crystal, symmetry, system, method, remark, result
LiAl, Fd-3m, interstitial Al, PBEsol + defect scattering theory, not checked against measurements; may not be converged with the cell's size; a host atom left its site as it relaxed; another form has nearly the same energy, residual resistivity per atomic percent in the dilute limit 38.3 μΩ cm per at.%
NiSi2, Fm-3m, B_Ni, r2SCAN + defect scattering theory, not checked against measurements; the real crystal may never be dilute in its defects, residual resistivity per atomic percent in the dilute limit 23.0 μΩ cm per at.%
NiSi, Pnma, C on Si's site, r2SCAN + defect scattering theory, not checked against measurements, "direction-averaged residual resistivity per atomic percent in the dilute limit 9.77 μΩ cm per at.%; specific residual resistivity along the a axis (dilute limit) 7.87 μΩ cm per at.%; dilute-limit defect resistivity per at.% for current along b 11.9 μΩ cm per at.%; Δρ0,c per at.% in the dilute limit 9.59 μΩ cm per at.%"
Al3Lu, Pm-3m, O_i, RPBE + defect scattering theory, not checked against measurements, residual resistivity per atomic percent in the dilute limit 13.9 μΩ cm per at.%
TiSi2, Fddd, "Fe_Si, lattice parameters ordered a < b < c", r2SCAN + defect scattering theory, not checked against measurements, "direction-averaged residual resistivity per atomic percent in the dilute limit 21.2 μΩ cm per at.%; specific residual resistivity along the a axis (dilute limit) 20.8 μΩ cm per at.%; dilute-limit defect resistivity per at.% for current along b 20.9 μΩ cm per at.%; Δρ0,c per at.% in the dilute limit 21.9 μΩ cm per at.%"
RuSi, Pm-3m, Ti_Ru, RPBE + defect scattering theory, not checked against measurements; it's magnetic in only some functionals, residual resistivity per atomic percent in the dilute limit 40.1 μΩ cm per at.%
Rh2Si, Pnma, "Cl dopant on a Rh site, Rh site, Wyckoff 4c, nearest neighbor Si, d_NN = 2.47 Å", RPBE + defect scattering theory, not checked against measurements, direction-averaged residual resistivity per atomic percent in the dilute limit 61.0 μΩ cm per at.%
TaSi2, P6222, C_i, r2SCAN + defect scattering theory, not checked against measurements, "direction-averaged residual resistivity per atomic percent in the dilute limit 51.6 μΩ cm per at.%; specific residual resistivity along the a axis (dilute limit) 57.4 μΩ cm per at.%; Δρ0,c per at.% in the dilute limit 40.0 μΩ cm per at.%"